Calculated properties

[SOGGA] Sc2SnSe2S2 in Cm: E_form = -1.4 eV atom⁻¹
[AFQMC] Ba2CdH6 in Fm-3m: cohesive energy of the solid = 2.452 eV atom⁻¹
[PBEsol+D3(BJ)] 2H delafossite AgAlO2, uniaxial [0001] strain of +1%: static dielectric constant ε_0 = 11
[DFT (PBEsol)] D022 WNi3 (remark: without LO-TO splitting): highest optical phonon frequency at Γ = 269 cm⁻¹